DFT results

We ran r²SCAN on N on O's site near the interface of amorphous Al2O3 on amorphous InGaZnO4 (2.5 Å into the amorphous InGaZnO4 from interface 1) (remark: one site in one model; the glass itself may hold the carrier; a nearby site is lower; a lower state of another sort isn't counted; includes a wider rearrangement of the stack; its depth differs with its charge; the same calculation in HSE06 missed its lab check) and found that its thermodynamic transition level ε(+3/+2) relative to the valence band maximum of amorphous InGaZnO4 is 0.88 eV.
When an O vacancy with added S near the interface of amorphous SiO2 on amorphous InGaZnO4 (model 2) (0.4 Å into the amorphous SiO2 from interface 1) is calculated with HSE (remark: one site in one model; includes a wider rearrangement of the stack; this method missed its lab check), the thermodynamic transition level ε(+3/0) relative to the valence band maximum of amorphous InGaZnO4 is 1.13 eV and the thermodynamic transition level ε(+2/0) relative to the valence band maximum of amorphous InGaZnO4 is 1.11 eV.
When an O vacancy with added 2 H near the interface of amorphous HfO2 on amorphous InGaZnO4 (5.7 Å into the amorphous HfO2 from interface 1) is calculated with HISS (remark: one site in one model; one charge is only metastable; the same calculation in HSE06 missed its lab check), the thermodynamic transition level ε(+2/0) relative to the valence band maximum of amorphous InGaZnO4 is 4.38 eV.